Simulation summary

compound  symmetry  system  experiment  theory  remark  result
Nb2O3  C2/c, no. 15  for T = 300 K  -  r²SCAN  metallic, and in good metals electrons carry most of the heat; the lattice part leaves out scattering by electrons, so may be too high  κe (Wiedemann–Franz, 300 K) 11 W/m-K; lattice contribution to the thermal conductivity parallel to a 24 W/m-K; lattice thermal conductivity along [010] 26 W/m-K; κL along c 22 W/m-K
orthorhombic NiGe  -  for T = 300 K  -  r²SCAN  metallic, and in good metals electrons carry most of the heat; the lattice part leaves out scattering by electrons, so may be too high  κe (Wiedemann–Franz, 300 K) 67 W/m-K; lattice contribution to the thermal conductivity parallel to a 8.4 W/m-K; lattice thermal conductivity along [010] 6.3 W/m-K; κL along c 6.5 W/m-K
NbSe3  P21/m, no. 11  for T = 300 K  -  r²SCAN+rVV10  metallic, and in good metals electrons carry most of the heat; the lattice part leaves out scattering by electrons, so may be too high  electronic contribution to the thermal conductivity (WF law, PBEsol, 300 K) 2.9 W/m-K; phonon thermal conductivity in the a direction inside one 100 nm grain 0.53 W/m-K; phonon thermal conductivity in the b direction inside one 100 nm grain 5.8 W/m-K; intragranular κ_lat along the c axis (grain size 100 nm) 0.98 W/m-K
rock salt ZrN  -  for T = 300 K  thermal conductivity = 20.9 W/(m K) (rock salt)  r²SCAN  metallic, and in good metals electrons carry most of the heat; the lattice part leaves out scattering by electrons, so may be too high  κe (Wiedemann–Franz, 300 K) 51 W/m-K; lattice thermal conductivity 100 W/m-K; κL (isotopically pure) 200 W/m-K; polycrystalline lattice thermal conductivity (100 nm grain size) 34 W/m-K; phononic thermal diffusivity 37 mm²/s; volumetric heat capacity at constant volume 2.74 MJ/(m³ K); heat-capacity-weighted anharmonic linewidth-to-frequency ratio in percent 0.13
TiAlN2  P4/mmm, no. 123  for T = 300 K  -  r²SCAN  metallic, and in good metals electrons carry most of the heat; the lattice part leaves out scattering by electrons, so may be too high  κe (Wiedemann–Franz, 300 K) 55 W/m-K; lattice thermal conductivity 26 W/m-K; κL (isotopically pure) 26 W/m-K; polycrystalline lattice thermal conductivity (100 nm grain size) 16 W/m-K; phononic thermal diffusivity 7.9 mm²/s; volumetric heat capacity at constant volume 3.25 MJ/(m³ K); heat-capacity-weighted anharmonic linewidth-to-frequency ratio in percent 1.4
L10 PtMn  -  for T = 300 K  -  r²SCAN  metallic, and in good metals electrons carry most of the heat; the lattice part leaves out scattering by electrons, so may be too high  electronic contribution to the thermal conductivity (WF law, PBEsol, 300 K) 67 W/m-K; lattice contribution to the thermal conductivity parallel to a 11 W/m-K; lattice thermal conductivity along [010] 11 W/m-K; κL along c 11 W/m-K
211 MAX phase AlNb2C  -  for T = 300 K  thermal conductivity = 10 W/(m K) (298 K, lattice part), thermal conductivity = 29 W/(m K) (298 K)  r²SCAN  metallic, and in good metals electrons carry most of the heat; the lattice part leaves out scattering by electrons, so may be too high  κe (Wiedemann–Franz, 300 K) 45 W/m-K; lattice contribution to the thermal conductivity parallel to a 50 W/m-K; lattice thermal conductivity along [010] 50 W/m-K; κL along c 27 W/m-K
ZrTi3N4  Pm-3m  at 300 K  -  r²SCAN  metallic, and in good metals electrons carry most of the heat; the lattice part leaves out scattering by electrons, so may be too high  κe (Wiedemann–Franz, 300 K) 33 W/m-K; lattice thermal conductivity 24 W/m-K; κL (isotopically pure) 26 W/m-K; polycrystalline lattice thermal conductivity (100 nm grain size) 12 W/m-K; phononic thermal diffusivity 7.8 mm²/s; volumetric heat capacity at constant volume 3.09 MJ/(m³ K); heat-capacity-weighted anharmonic linewidth-to-frequency ratio in percent 1.7
V2C  P-3m1  at 300 K  -  r²SCAN  metallic, and in good metals electrons carry most of the heat; the lattice part leaves out scattering by electrons, so may be too high  κe (Wiedemann–Franz, 300 K) 30 W/m-K; lattice contribution to the thermal conductivity parallel to a 190 W/m-K; lattice thermal conductivity along [010] 190 W/m-K; κL along c 58 W/m-K
In3SnO6  R-3  at 300 K  -  r²SCAN  metallic, and in good metals electrons carry most of the heat; the lattice part leaves out scattering by electrons, so may be too high  κe (Wiedemann–Franz, 300 K) 44 W/m-K; phonon thermal conductivity in the a direction inside one 100 nm grain 3.1 W/m-K; phonon thermal conductivity in the b direction inside one 100 nm grain 3.1 W/m-K; intragranular κ_lat along the c axis (grain size 100 nm) 2.6 W/m-K
AlTi2N MAX phase  -  for T = 300 K  thermal conductivity = 11 W/(m K) (211 MAX phase, 298 K, lattice part, sample b)  r²SCAN  metallic, and in good metals electrons carry most of the heat; the lattice part leaves out scattering by electrons, so may be too high  κe (Wiedemann–Franz, 300 K) 41 W/m-K; lattice thermal conductivity 39 W/m-K; κL (isotopically pure) 42 W/m-K; polycrystalline lattice thermal conductivity (100 nm grain size) 24 W/m-K; phononic thermal diffusivity 16 mm²/s; volumetric heat capacity at constant volume 2.50 MJ/(m³ K); heat-capacity-weighted anharmonic linewidth-to-frequency ratio in percent 0.37
MnB  Cmcm  at 300 K  MnB (Pnma): thermal conductivity = 7.7 W/(m K), thermal conductivity = 7.74 W/(m K)  r²SCAN  metallic, and in good metals electrons carry most of the heat; the lattice part leaves out scattering by electrons, so may be too high  electronic contribution to the thermal conductivity (WF law, PBEsol, 300 K) 39 W/m-K; lattice contribution to the thermal conductivity parallel to a 75 W/m-K; lattice thermal conductivity along [010] 74 W/m-K; κL along c 93 W/m-K
Y5Ge4  Cmce, no. 64  for T = 300 K  -  r²SCAN  metallic, and in good metals electrons carry most of the heat; the lattice part leaves out scattering by electrons, so may be too high  κe (Wiedemann–Franz, 300 K) 6.7 W/m-K; phonon thermal conductivity in the a direction inside one 100 nm grain 1.7 W/m-K; phonon thermal conductivity in the b direction inside one 100 nm grain 1.8 W/m-K; intragranular κ_lat along the c axis (grain size 100 nm) 2.0 W/m-K
Nb4N5  I4/m  at 300 K  -  r²SCAN  metallic, and in good metals electrons carry most of the heat; the lattice part leaves out scattering by electrons, so may be too high  κe (Wiedemann–Franz, 300 K) 6.7 W/m-K; phonon thermal conductivity in the a direction inside one 100 nm grain 7.0 W/m-K; phonon thermal conductivity in the b direction inside one 100 nm grain 7.0 W/m-K; intragranular κ_lat along the c axis (grain size 100 nm) 11 W/m-K
AlB2-type YB2  -  for T = 300 K  -  r²SCAN  metallic, and in good metals electrons carry most of the heat; the lattice part leaves out scattering by electrons, so may be too high  κe (Wiedemann–Franz, 300 K) 50 W/m-K; lattice thermal conductivity 49 W/m-K; κL (isotopically pure) 52 W/m-K; polycrystalline lattice thermal conductivity (100 nm grain size) 21 W/m-K; phononic thermal diffusivity 20 mm²/s; volumetric heat capacity at constant volume 2.47 MJ/(m³ K); heat-capacity-weighted anharmonic linewidth-to-frequency ratio in percent 0.69
AlZr3N  Cmcm, no. 63  for T = 300 K  -  r²SCAN  metallic, and in good metals electrons carry most of the heat; the lattice part leaves out scattering by electrons, so may be too high  κe (Wiedemann–Franz, 300 K) 23 W/m-K; lattice thermal conductivity 16 W/m-K; κL (isotopically pure) 17 W/m-K; polycrystalline lattice thermal conductivity (100 nm grain size) 8.8 W/m-K; phononic thermal diffusivity 7.7 mm²/s; volumetric heat capacity at constant volume 2.06 MJ/(m³ K); heat-capacity-weighted anharmonic linewidth-to-frequency ratio in percent 0.43
Sn3Ge  P-4m2  at 300 K  -  r²SCAN  metallic, and in good metals electrons carry most of the heat; the lattice part leaves out scattering by electrons, so may be too high  κe at room temperature (Wiedemann–Franz, PBEsol+SOC) 32 W/m-K; lattice thermal conductivity 18 W/m-K; κL (isotopically pure) 19 W/m-K; polycrystalline lattice thermal conductivity (100 nm grain size) 6.7 W/m-K; phononic thermal diffusivity 15 mm²/s; volumetric heat capacity at constant volume 1.24 MJ/(m³ K); heat-capacity-weighted anharmonic linewidth-to-frequency ratio in percent 0.64
MnP-type ZrTe  Pnma, no. 62  for T = 300 K  -  r²SCAN  metallic, and in good metals electrons carry most of the heat; the lattice part leaves out scattering by electrons, so may be too high  κe (Wiedemann–Franz, 300 K) 9.1 W/m-K; phonon thermal conductivity in the a direction inside one 100 nm grain 6.0 W/m-K; phonon thermal conductivity in the b direction inside one 100 nm grain 4.7 W/m-K; intragranular κ_lat along the c axis (grain size 100 nm) 3.9 W/m-K
CoGa3  P42/mnm  at 300 K  -  r²SCAN  metallic, and in good metals electrons carry most of the heat; the lattice part leaves out scattering by electrons, so may be too high  κe (Wiedemann–Franz, 300 K) 10 W/m-K; lattice thermal conductivity 2.0 W/m-K; κL (isotopically pure) 2.0 W/m-K; polycrystalline lattice thermal conductivity (100 nm grain size) 1.6 W/m-K; phononic thermal diffusivity 0.79 mm²/s; volumetric heat capacity at constant volume 2.54 MJ/(m³ K); heat-capacity-weighted anharmonic linewidth-to-frequency ratio in percent 3.3
V2B3  Cmcm, no. 63  for T = 300 K  -  r²SCAN  metallic, and in good metals electrons carry most of the heat; the lattice part leaves out scattering by electrons, so may be too high  κe (Wiedemann–Franz, 300 K) 56 W/m-K; lattice contribution to the thermal conductivity parallel to a 100 W/m-K; lattice thermal conductivity along [010] 72 W/m-K; κL along c 120 W/m-K
In3Ni2  P-3m1, no. 164  for T = 300 K  -  r²SCAN  metallic, and in good metals electrons carry most of the heat; the lattice part leaves out scattering by electrons, so may be too high  κe (Wiedemann–Franz, 300 K) 100 W/m-K; lattice contribution to the thermal conductivity parallel to a 2.9 W/m-K; lattice thermal conductivity along [010] 2.9 W/m-K; κL along c 4.2 W/m-K
Mn3B4  Immm, no. 71  for T = 300 K  thermal conductivity = 8.58 W/(m K)  r²SCAN  metallic, and in good metals electrons carry most of the heat; the lattice part leaves out scattering by electrons, so may be too high  electronic contribution to the thermal conductivity (WF law, PBEsol, 300 K) 22 W/m-K; lattice thermal conductivity 60 W/m-K; κL (isotopically pure) 61 W/m-K; polycrystalline lattice thermal conductivity (100 nm grain size) 24 W/m-K; phononic thermal diffusivity 17 mm²/s; volumetric heat capacity at constant volume 3.45 MJ/(m³ K); heat-capacity-weighted anharmonic linewidth-to-frequency ratio in percent 0.57
Ti2S  Pnnm, no. 58  for T = 300 K  -  r²SCAN  metallic, and in good metals electrons carry most of the heat; the lattice part leaves out scattering by electrons, so may be too high  electronic contribution to the thermal conductivity (WF law, PBEsol, 300 K) 8.7 W/m-K; lattice contribution to the thermal conductivity parallel to a 8.0 W/m-K; lattice thermal conductivity along [010] 7.3 W/m-K; κL along c 18 W/m-K
δ′-Ti2N  I41/amd  at 300 K  -  r²SCAN  metallic, and in good metals electrons carry most of the heat; the lattice part leaves out scattering by electrons, so may be too high  κe (Wiedemann–Franz, 300 K) 19 W/m-K; lattice contribution to the thermal conductivity parallel to a 48 W/m-K; lattice thermal conductivity along [010] 48 W/m-K; κL along c 45 W/m-K